Simulation summary

r2SCAN ΔSCF on r2SCAN+rVV10 geometries predicts that a V atom (in Cl2HOV; bonded to O and 2 Cl, and to 2 O of the surface) of the adsorbed product of the step O-VCl3* + H2O + H2O → O-VCl2(OH)* + HCl + H2O (earlier: VCl4 binds at O-H and loses Cl as HCl) on α-cristobalite SiO2(101) with 4.9 single silanols per nm² (coverage 0.61 per nm²) (remark: not checked against measurements; the product may have lower forms; about the mean of a spin-split line; less sure for a transition metal in a compound) has an initial-state V 2p3/2 core-level shift vs. V bonded to O and 3 Cl in gas-phase VOCl₃ of -0.82 eV.